Simulation summary

Calculations on the etch step (*C)2(*CH)CH + HF(g) → (*C)2CHF + *CH2 (HF breaking the C-C dimer bond) on (2×1)-reconstructed diamond(100) surface, each dimer carbon bonded to a single H (1.01 nm² cell) with r²SCAN+rVV10 (remark: charges from the smooth valence density) yield a net charge of the gas-derived atoms at the transition state from Bader analysis of -0.57 e and a total Bader charge of the gas-derived atoms in the adsorbed product state of -0.56 e. Calculations on the reaction SiH2(g) + CH3* → CH2(SiH3)* (insertion in a surface bond) at a surface Si atom on otherwise H-covered 4H-SiC(11-20) (a neighbouring C bears H, 1.07 nm² cell) with r²SCAN+rVV10 (remark: charges from the smooth valence density) yield a TS Bader charge summed over the atoms from the gas of 0.47 e and a total Bader charge of the atoms that came from the gas, with the products adsorbed of 1.33 e. Calculations on the etch step (*N)2SiF2 + H2O(g) → (*N)SiF2(OH) + *NH (H2O breaking the Si-N back bond; once the site has reacted with 1 HF) on β-Si3N4(10-10) with 4.5 NH2 and 4.5 NH per nm² (1.32 nm² cell) with r²SCAN+rVV10 (remark: charges from the smooth valence density) yield a net charge of the gas-derived atoms at the transition state from Bader analysis of -0.16 e and a total Bader charge of the gas-derived atoms in the adsorbed product state of -0.39 e.